Calculated properties

When Ir1 Nb1 Ta1 in Cmm2 is calculated with r2SCAN, the incompressibility is 262 GPa.

When Mg2Cr8Pd9Pt4Cd in P4/mmm is calculated with r2SCANh, the calculated band gap Eg is 0.0 eV.

We ran r2SCAN on silicon carbide (SiC) in P2_1 and found that its shear modulus is 179 GPa and its Young's modulus E is 420 GPa. When SiC (phase not stated) is measured, the shear modulus is 170 GPa (polycrystal, 298 K) and the Young's modulus is 420 GPa (297 K, CVD).

When O12 Sc4 Sn3 in P-1 (carriers: electrons) is calculated with HSE06 with spin-orbit coupling where it matters, over all directions, the electron band mass is 0.47 mₑ.

When Ag7 F48 Gd1 V8 in C2/m is calculated with r2SCAN, the volume per atom is 15 Å³/atom.

We ran r2SCAN+rVV10 on Hf2 N5 Sc3 in I4/mmm and found that its net spin moment is 0.0 μB per atom.

We ran r2SCAN on NiAs-type manganese arsenide (elements: metals) (remark: another defect is cheaper) and found that its lowest energy change on exchanging the positions of two dissimilar atoms is 4.13 eV.

We ran HSE06 on Tb2Te2Se in Pnma (remark: 4f levels left out) and found that its calculated minimum direct band gap is 0.82 eV and its calculated SOC-corrected band gap is 0.66 eV.